Co₄LuBaO₇ [Cc]
functional: r2SCAN+U
quadrupole coupling size (Lu): 435 MHz
highest NQR line (Lu): 88.6 MHz

Pb₂TlLiBr₆ [R3]
functional: HSE06
computed least direct gap: 3.44 eV
computed band gap with spin-orbit coupling: 2.48 eV
computed least direct gap with spin-orbit coupling: 2.52 eV

Al₄PtCa [Cmcm]
functional: r2SCAN
elastic constant (C11): 170 GPa
elastic constant (C12): 32.8 GPa
elastic constant (C13): 70.7 GPa
elastic constant (C22): 173 GPa
elastic constant (C23): 49.5 GPa
elastic constant (C33): 116 GPa

Ti₂Pb₃O₇ [I4/mmm]
functional: r2SCAN
density: 8.63 g/cm³

Remeika phase Co₄Yb₃Ge₁₃
functional: r2SCAN
states at Fermi level with spin-orbit coupling: 0.89 per eV per atom

Cu3Au3Zn2 [Immm]
functional: r2SCAN
mean Bader charge (Cu): 0.26 e
mean Bader charge (Au): -0.54 e
mean Bader charge (Zn): 0.42 e

Ga₃Zn [P4/mmm]
functional: r2SCAN
shear modulus: 6.3 GPa
Young's modulus: 18.4 GPa
Poisson ratio: 0.45
density: 6.76 g/cm³
hydrostatic bulk modulus: 62.9 GPa
universal anisotropy index: 1.4

ZrScBa₂O₆ [Fm3̄m]
functional: r2SCAN
energy of formation: -3.32 eV per atom